Q: What does MS2 give for Al2TiO5 (Pnnm) (remark: doubtful)?
A: The direction-averaged hole mass m_h (harmonic mean) is 4.079 m_0.

Q: What does HSE06 give for SSe₃TiZr (Pm)?
A: The computed bandgap energy is 0.47 eV.

Q: What does r2SCAN give for Fe7Al2 (P-3m1)?
A: The average DOS within approximately ±0.2 eV of the Fermi level is 0.511 states/eV per atom, the degree of spin polarisation around E_F is -30.95 % and the largest local spin magnetic moment μ_spin is 2.548 μ_B.

Task: estimate the HSE06 result for AuGdOSe (P4/nmm).
Answer: formation enthalpy -1.92 eV atom⁻¹

Q: What does LDA give for CCr₂Sc₂Si₂ (C2/m) (external pressure of 4 GPa)?
A: The average DOS within approximately ±0.2 eV of the Fermi level is 0.389 states/eV per atom.

Q: What does r²SCAN-L give for Pt₃S₃Se₂Te (Cm) (biaxially strained by +1.6% in the (001) plane)?
A: The computed bandgap energy is 0.00 eV.

Task: estimate the HSE06 result for HLi₂PSe₄ (P1).
Answer: formation enthalpy -0.58 eV atom⁻¹

Q: What does HSE06+D3 give for As₂S₃Sb₄Te (Cm) (uniaxially strained by +1.6% along [010], zero transverse strain)?
A: The nearest-neighbor distance averaged over all atoms is 2.501 angstrom, the minimum distance from Sb to its nearest neighbors is 2.412 angstrom and the longest center-to-vertex distance in the Sb coordination polyhedron is 2.823 angstrom.

Task: estimate the PBEsol result for Hf₂O₆SnSr (R3).
Answer: volume per atom 15.2 A^3/atom

Q: What does v2-sregTM give for NdAuAl (P-62m)?
A: The magnetic moment is 1.12 μB/atom.

Task: estimate the HSE06 result for NbRu2Ni (P4/mmm).
Answer: average DOS within approximately ±0.2 eV of the Fermi level 0.503 states/eV per atom and avg. Fermi velocity v_F 6.629 10⁵ m/s

Task: estimate the LDA result for CSiSn₃ (Ima2) (external pressure of 2 GPa) (remark: doubtful).
Answer: average DOS within approximately ±0.2 eV of the Fermi level 0.295 states/eV per atom

Q: What does PET-MAD-S 1.6 (machine-learned potential) give for HgS₂Te₂Zn₃ (R3m)?
A: The volume per atom is 25.3 A^3/atom.

Task: estimate the r2SCAN result for AsBa₂N₄V (P4mm).
Answer: ρ 5.966 g/cm3, nearest-neighbor distance averaged over all atoms 2.116 angstrom, a-axis lattice constant 4.048 angstrom, c-axis length 7.757 angstrom and average As-site bond length (first coordination sphere) 1.802 angstrom

Q: What does PBEsol give for PtCuAl6 (P4/mmm) (at 3 GPa)?
A: The average DOS within approximately ±0.2 eV of the Fermi level is 0.356 states/eV per atom.

Task: estimate the r2SCAN result for Ge2SnS3 (P-3m1).
Answer: formation enthalpy -0.22 eV atom⁻¹

Q: What does LDA give for PoZr (P6₃/mmc)?
A: The average DOS within approximately ±0.2 eV of the Fermi level is 0.380 states/eV per atom.

Q: What does HSE06 give for Hf2Pt2Se7Te (P3m1) (remark: doubtful: the gap is so narrow that the bands may be crossed or inverted)?
A: The computed minimum direct band gap is 1.044 eV.

Task: estimate the HSE06 result for antiperovskite Co₃CuN.
Answer: average DOS within approximately ±0.2 eV of the Fermi level 0.133 states/eV per atom, degree of spin polarisation around E_F -32.56 % and largest local spin magnetic moment μ_spin 1.893 μ_B

Task: estimate the r2SCAN result for Co₂FePd₅ (Cmmm).
Answer: volume per atom 13.9 A^3/atom

Task: estimate the HSE06 result for Au₃OPSe₃ (Cm).
Answer: computed bandgap energy 0.00 eV

Q: What does SevenNet-l3i5 (machine-learned potential) give for Ca₂CuF₈ (C2/m) (biaxially strained by +2% in the (010) plane)?
A: The strain energy is 4.636 meV atom⁻¹ and the mean biaxial stress (tension positive) is 2.627 GPa.

Task: estimate the r2SCAN result for Sn2CoNi9 (P4/mmm) (remark: doubtful).
Answer: average DOS within approximately ±0.4 eV of the Fermi level 0.833 states/eV per atom

Task: estimate the HSE06 result for FeO₆RuSr₂ (C2/m).
Answer: lattice constant b 5.532 angstrom, c-axis length 5.562 angstrom, ρ 5.916 g/cm3, nearest-neighbor distance averaged over all atoms 2.067 angstrom, β (conventional cell) 125.4 deg and minimum distance from O to its nearest neighbors 1.936 angstrom